Simulation summary

Within DFT-LDA, the Sc4Ge2O(1 0 0) surface (space group I4/mmm) (4.1 Å film) is found to have a theoretical band gap of 0.00 eV.
A neutral vacancy on the zinc sublattice (V_Zn) (9-fold site) in Ba-Mg-Zn compound BaMg6Zn4 (space group P-6m2) (33-atom cell) was studied in GGA-PBEsol, where its N(E) within ~0.4 eV of E_F equals 0.442 states/eV per atom.